Computed values

Ca3GeO5 (space group P-43m), under biaxial strain of -1% in the (001) plane
functional: vdW-DF2
m_e*: 0.43 m_e

ZnTe (space group R3m)
functional: HSE06
m_e*: 0.12 m_e
experiment: ZnTe (F-43m): electron mass = 0.12 m_e (average weighted mass)

W3MoSe4Te4 (space group Cm), ε_[100] = -1%, uniaxial
functional: r2SCAN+D3(BJ)
remark: doubtful
m_e*: 0.51 m_e

CoPTe (space group P213)
functional: r2SCAN
m_e*: 2.61 m_e

MgZn4Se2Te3 (space group R3m), +2% [11-20] uniaxial strain, lateral dimensions fixed
functional: r2SCAN
m_e*: 0.14 m_e

cadmium mercury zinc telluride Cd2HgZnTe4 (space group Cm), +4.5% shear, axes [001] and [010]
functional: WC
remark: doubtful: the gap is so narrow that the bands may be inverted
m_e*: 0.04 m_e

Cu2ZnGa2S5 (space group Cm), +2.4% biaxial strain in the (010) plane
functional: r2SCAN
m_e*: 0.16 m_e

Tl3AgH4 (space group Imm2)
functional: N12-SX
m_e*: 0.23 m_e

C14H12F12I2N2 (space group P-1)
functional: HSE06+D3(BJ)
remark: doubtful
m_e*: 4.51 m_e

magnesium mercury zinc telluride Mg3HgZn4Te8 (space group P3m1)
functional: r2SCAN
m_e*: 0.12 m_e

CIN (space group R3m), at 1 GPa
functional: LDA
m_e*: 0.58 m_e

Sr10N4SeS3 (space group P1), under biaxial strain of -2% in the (010) plane
functional: r2SCAN
m_e*: 0.32 m_e

C10H10O2S2 (space group C2/c), under biaxial strain of -1.5% in the (010) plane
functional: rVV10
m_e*: 2.66 m_e

SrNiYTaO6 (space group F-43m)
functional: PBEsol+SOC
remark: doubtful
m_e*: 0.74 m_e

scandium titanium oxide Sc2Ti2O7 (space group Fd-3m)
functional: N12
m_e*: 1.27 m_e

ZrSO (space group Pnma)
functional: r2SCAN+D3(BJ)
remark: doubtful
m_e*: 2.91 m_e